First-principles data

heavily doped SiGe (F-43m) with 0.926% substitution of Ge by B ([B] = 2.2×10²⁰ cm⁻³) (ordered alloy, periodic dopants in charge state q = 0, undoped lattice parameters from r2SCAN) was studied in r2SCAN (remark: not checked against measurements), where its difference in Fermi level depth in the valence band (with SOC minus without, undoped host, rigid bands, equal hole count) equals 0.051 eV.
Within r2SCAN, crystalline Si3Ge (P-4m2) with 2.5×10²⁰ cm⁻³ of Ga impurities at 2.08% Ge-site occupancy (ordered alloy, periodic dopants in charge state q = 0, undoped lattice parameters from r2SCAN) (remark: not checked against measurements) is found to have a difference in Fermi level depth in the valence band (with SOC minus without, undoped host, rigid bands, equal hole count) of 0.035 eV.
Within r2SCAN, heavily doped InAs (F-43m) with 3.12% substitution of In by Sn ([Sn] = 5.6×10²⁰ cm⁻³) (neutral dopants in a periodic supercell, undoped r2SCAN+rVV10 lattice parameters) (remark: not checked against measurements) is found to have a spin–orbit coupling (SOC) contribution to the Fermi level position above the conduction band bottom for rigid-band filling of the pure host to the same electron density of -0.003 eV.
β-Ga2O3 (C2/m) with Si on 1.67% of the Ga sites (6.3×10²⁰ cm⁻³) (periodic array of neutral dopants, site beside 4 O, at the undoped r2SCAN lattice) was studied in r2SCAN (remark: not checked against measurements), where its spin–orbit coupling (SOC) contribution to the Fermi level position above the conduction band bottom for rigid-band filling of the pure host to the same electron density equals 0.000 eV.
Within r2SCAN, InP (F-43m) with Si on 1.56% of the P sites (3.1×10²⁰ cm⁻³) (periodic array of neutral dopants, at the undoped r2SCAN+rVV10 lattice) (remark: not checked against measurements) is found to have a difference in Fermi level depth in the valence band (with SOC minus without, undoped host, rigid bands, equal hole count) of 0.025 eV.
Within r2SCAN, Ge:B (Fd-3m, [B] = 2.0×10²⁰ cm⁻³, 0.463% of Ge sites) (periodic array of neutral dopants, at the undoped r2SCAN lattice, conduction band edge taken at L) (remark: not checked against measurements) is found to have a difference in Fermi level depth in the valence band (with SOC minus without, undoped host, rigid bands, equal hole count) of 0.084 eV.
In2O3 (cubic, Ia-3) with a substitutional W content of 9.5×10²⁰/cm³ (3.12% of In lattice sites) (periodic array of neutral dopants, site beside 6 O, at the undoped r2SCAN lattice, site symmetry 2) was studied in r2SCAN (remark: not checked against measurements; another form is close in energy, and other methods may prefer it), where its spin–orbit coupling (SOC) contribution to the Fermi level position above the conduction band bottom for rigid-band filling of the pure host to the same electron density equals -0.001 eV.
Within r2SCAN, InP (F-43m) with Si on 6.25% of the In sites (1.2×10²¹ cm⁻³) (periodic array of neutral dopants, at the undoped r2SCAN+rVV10 lattice) (remark: not checked against measurements) is found to have a spin–orbit coupling (SOC) contribution to the Fermi level position above the conduction band bottom for rigid-band filling of the pure host to the same electron density of -0.002 eV.
Si:Al (Fd-3m, 3.12 at.% substitutional, N_Al = 1.5×10²¹ cm⁻³) (periodic arrangement of neutral dopant atoms, cell size and shape as in the undoped r2SCAN bulk) was studied in r2SCAN (remark: not checked against measurements), where its difference in Fermi level depth in the valence band (with SOC minus without, undoped host, rigid bands, equal hole count) equals 0.015 eV.
heavily doped InP (F-43m) with 3.7% substitution of P by S ([S] = 7.3×10²⁰ cm⁻³) (neutral dopants in a periodic supercell, undoped r2SCAN+rVV10 lattice parameters) was studied in r2SCAN (remark: not checked against measurements), where its spin–orbit coupling (SOC) contribution to the Fermi level position above the conduction band bottom for rigid-band filling of the pure host to the same electron density equals -0.002 eV.
Si:Ga (Fd-3m, [Ga] = 9.2×10²⁰ cm⁻³, 1.85% of Si sites) (periodic arrangement of neutral dopant atoms, cell size and shape as in the undoped r2SCAN bulk) was studied in r2SCAN (remark: not checked against measurements), where its difference in Fermi level depth in the valence band (with SOC minus without, undoped host, rigid bands, equal hole count) equals 0.015 eV.
Within r2SCAN, crystalline Si3Ge (P-4m2) with 2.5×10²⁰ cm⁻³ of In impurities at 0.694% Si-site occupancy (ordered alloy, periodic array of neutral dopants, site beside 2 Si and 2 Ge, at the undoped r2SCAN lattice, site symmetry mm2) (remark: not checked against measurements; another form is close in energy, and other methods may prefer it) is found to have a difference in Fermi level depth in the valence band (with SOC minus without, undoped host, rigid bands, equal hole count) of 0.035 eV.